First-principles data

harmonic transition-state theory on r²SCAN+rVV10//rev-vdW-DF2 predicts that C2H2* → CHC* + H* on Mo(110) already carrying 10.7 × 10¹⁴ O adatoms/cm² (surface cell area 1.12 nm²) (remark: the same calculation in rev-vdW-DF2 missed its lab check on clean surfaces' barriers; the layer has a lower arrangement that the search missed; the layer rearranges into a higher form than its reference, and a lower one may exist; any barrier to entering the layer is left out) has a log₁₀ of the reaction probability per gas-surface collision at 300 °C, without blocking by the layer of 0.0.